* BeHg2SSe2 (Imm2): r²SCAN (remark: doubtful: the gap is so narrow that the bands may be inverted) me* 0.05 m_0
* Ta11W (Cmmm): EAM (force field) lowest ω_opt(Γ) (< 0 if imaginary) 70.09 1/cm
* Ta2MnNi (P4/mmm), on the lattice of Ta2MnRu: SOGGA electronic DOS in a window of about ±0.2 eV centered on the Fermi energy 0.987 states/eV per atom, Fermi velocity averaged over the Fermi surface 3.010 10⁵ m/s
* RbBaCl3 (P4/mbm): PBEsol average volume per atom 37.7 Å3/atom
* WOs2Ni (P4/mmm): HSE06 calculated bandgap energy 0.00 eV
* Co4PdPt3 (Cm): PBEsol+DMFT calculated bandgap energy 0.00 eV
* W2RuPt9 (P4/mmm): LDA average volume per atom 14.7 Å3/atom
* Ta2NbRu3 (P4/mmm), at 5 GPa: PBEsol electronic DOS in a window of about ±0.2 eV centered on the Fermi energy 0.777 states/eV per atom
* BaNbB4 (P6/mmm): TM formation energy per atom -0.38 eV/atom
* Lu4ZrAg5 (P4/mmm), same cell size and shape as Sc4ZrAg5: r²SCAN bulk elastic modulus 124 GPa
* In2Ga2BAs5 (R3m): MACE-MPA-0 (machine-learned potential) (remark: without LO-TO splitting) highest optical phonon frequency at Γ 462 1/cm
* Fe3Pd (Pmmn): PBEsol (remark: without LO-TO splitting) highest optical phonon frequency at Γ 272 1/cm
* Sc3CoPt2 (P4/mmm), biaxially strained by -0.75% in the (001) plane: SCAN calculated bandgap energy 0.00 eV
* HfV5Cr2 (I4/mmm): PBEsol formation energy per atom 0.15 eV/atom
* Si (C2/m): PBEsol (remark: without LO-TO splitting) highest optical phonon frequency at Γ 532 1/cm [experiment: Si (Fd-3m): highest zone-centre phonon 520 cm⁻¹ (Raman scattering)]
* Ru3Al2Si (Cmmm), +1.5% biaxial strain in the (100) plane: r²SCAN first-shell Si bond distance (max.) 2.555 angstrom, ε⊥ (normal to the (100) plane) -1.092 %
* ordered BaCuP0.5As0.5 (P-6m2): PBEsol average volume per atom 23.6 Å3/atom
* Au3CuSn3 (R-3): SG4 average volume per atom 20.1 Å3/atom
* ordered Ir3Sn0.5Ge0.5 (P4_2/mcm): MS1 electronic DOS in a window of about ±0.4 eV centered on the Fermi energy 0.654 states/eV per atom
* C5FeSe5 (C2/c): HISS calculated bandgap energy 2.44 eV
* MgSc2O4 (Cmce): PBEsol calculated minimum direct energy gap 3.466 eV
* PbHOBr (P6_3mc): r²SCAN Debye temperature from elastic constants 172.7 K
* Ta7Pt (I4/mmm): r²SCAN formation energy per atom -0.21 eV/atom
* TlRhS2 (R3m): r2SCAN+rVV10 (remark: doubtful: it includes the strain energy of another functional's geometry) formation energy per atom -0.59 eV/atom
* SrMg3PbN4 (P1), ordered Cm structure with 36% unlike-atom pairs: SCAN (remark: doubtful: a label or description may not fit the structure that was computed) calculated bandgap energy 0.75 eV
* Ga2Sn4BiAs (Aem2): HSE06 (remark: doubtful: it includes the strain energy of another functional's geometry) formation energy per atom 0.01 eV/atom
* anticotunnite Li2O, uniaxial strain ε = +0.75% along [001]: r²SCAN (remark: doubtful) hole eff. mass (directional harmonic avg.) 1.559 m_0
* SnGe11Si2 (R3m), under 6 GPa pressure: PBEsol average volume per atom 21.4 Å3/atom
* MoAs2 (C2/m), biaxially strained by +3.6% in the (001) plane: HSE06 electronic DOS in a window of about ±0.2 eV centered on the Fermi energy 0.325 states/eV per atom
* ordered Zr0.5Ti0.5S0.5Se1.5 (Pm): rev-vdW-DF2 average volume per atom 22.6 Å3/atom
* wolframite-type NiMoO4 (P2/c), 120° spiral magnetic order: LDA net magnetic moment μ 0.00 μ_B/atom
* WNi8 (I4/mmm), +2.4% uniaxial strain along [100]: optB88-vdW electronic DOS in a window of about ±0.2 eV centered on the Fermi energy 1.179 states/eV per atom